Computed values

Calculations on an isolated sheet of Hf<sub>3</sub>Se<sub>2</sub> with DFT-r2SCAN yield a workfunction of 3.9 eV. With vdW-DF2, we obtain for the (1 0 0) surface plane of LaCu<sub>2</sub>P<sub>2</sub> [P4/nmm, tetragonal] (8.4 Å thick) a DOS within ~0.2 eV of E<sub>F</sub> of 0.231 states/eV per atom.